DFT results

Boltzmann equation in PET-MAD, on a structure that the potential relaxed and DFT didn't gives half-Heusler TiNiSi (temperature: 300) a mean lattice thermal conductivity at 300 K by the Boltzmann equation in a learned potential of 38.31 W/(m K), a lattice thermal conductivity in its best direction at 300 K by the Boltzmann equation in a learned potential of 38.31 W/(m K), a lattice thermal conductivity in its worst direction at 300 K by the Boltzmann equation in a learned potential of 38.31 W/(m K), a ratio of the best direction's lattice thermal conductivity to the worst's at 300 K by the Boltzmann equation in a learned potential of 1.00, a mean lattice thermal conductivity with one isotope of each element at 300 K by the Boltzmann equation in a learned potential of 43.68 W/(m K) and a mean width of the phonons, as a share of their frequency, at 300 K by the Boltzmann equation in a learned potential of 0.3 %.